Computed values

[r2SCAN+rVV10] amorphous Si3N4 functionalized with NH2 (4.3/nm²) and NH (4.3/nm²), etch step (*N)3SiF + HF(g) + HF(g) → (*N)2SiF2 + *NH + HF(g) (HF breaking the Si-N back bond, with a second HF as the proton's relay), central Si with r(Si–F) = 1.60 Å and r(Si–N) = 1.73, 1.76, 1.78 Å before reaction, scissile bond 1.78 Å, A_cell = 1.16 nm² (remark: not checked against measurements; its edge-sharing tetrahedra may be unusually reactive; one patch of a glass that a learned potential made; one site of one small amorphous model; the surface is metastable, as it has a lower form): ΔE (separated reactants → separated products) = -2.08 eV, reaction energy from separated reactants to adsorbed products = -2.58 eV, desorption energy E_des of the volatile product = 0.49 eV
[DFT-HSE06] zinc-blende ZnS, Pb at the Zn position, ground-state configuration in each charge state (remark: not checked against measurements): isotropic elastic dipole in charge state +1 with the Fermi level at the VBM (positive for lattice expansion) = 10.3 eV
[DFT-r2SCAN] NbP (I41md), free-standing 0.66 nm thick (112) film, 6 atomic layers, unlike faces with the top one Nb-terminated, with 3.4 F atoms/nm² adsorbed in an ordered layer on the top face (remark: magnetic here, unlike the bulk, perhaps spuriously; functionals differ widely on its moments; another spin state competes): DOS(E_F) normalised by the number of atoms in the conductor = 0.625 states/(eV atom)
[DFT-HSE06] interstitial Cl in amorphous In-Zn oxide (In:Zn = 1:5), mean over sites, Fermi level at the conduction band minimum, against ½Cl2 (remark: a learned potential made the glass; not checked against measurements): E_form, charge state -1 = -0.64 eV
[HSE06 (partly with r2SCAN force constants) + T-matrix and Boltzmann transport] alpha-beryllium oxide, Ga at the Be position, q = -1, defect density 1×10²⁰ cm⁻³, without phonon-carrier scattering (remark: the same calculation in r2SCAN missed its lab check on dopants that give free carriers; the defect's scattering is probably a little low): in-plane (⊥ c) lattice thermal conductivity at 300 K = 112 W/m-K, c-axis lattice thermal conductivity κ_L at 300 K = 121 W/m-K
[G0W0@ωB97X-D3(BJ)//ωB97X-D3(BJ)] gaseous Ru(CO)3(tBu-dad), name: tricarbonyl(1,4-di-tert-butyl-1,4-diazabutadiene)ruthenium (remark: not checked against measurements): vertical ionization energy from occupied level 31 (counted from the HOMO, degenerate levels as one) = 24.6 eV, vertical ionization energy from occupied level 32 (counted from the HOMO, degenerate levels as one) = 25.4 eV, vertical ionization energy from occupied level 33 (counted from the HOMO, degenerate levels as one) = 27.6 eV, vertical ionization energy from occupied level 34 (counted from the HOMO, degenerate levels as one) = 28.5 eV, vertical ionization energy from occupied level 35 (counted from the HOMO, degenerate levels as one) = 34.0 eV
[rev-vdW-DF2] reaction Ta(CH3)3Cl2(g) + 35/4 SiH2Cl2(g) → TaSi2(s) + 15/4 SiCl4(g) + 3 SiH3CH3(g) + 2 H2(g) + 9/2 HCl(g) (remark: this method missed its lab check, putting depositions too far uphill): reaction energy without zero-point or thermal corrections = 0.14 eV, reaction free energy ΔG(T = 200 °C, p_i = 1 bar for each gas) = -1.20 eV, reaction free energy ΔG(T = 300 °C, p_i = 1 bar for each gas) = -1.45 eV, reaction free energy ΔG(T = 400 °C, p_i = 1 bar for each gas) = -1.71 eV
[optB88-vdW//rev-vdW-DF2] CH3OH adsorbed on the Ru(0001) surface with 1.3 preadsorbed Cp ligands per nm², surface cell area 1.59 nm² (remark: the same calculation in rev-vdW-DF2 missed its lab check on clean surfaces; the clean surface's cell may differ in width): ΔE_ads relative to the clean surface (positive = weaker adsorption) = 0.06 eV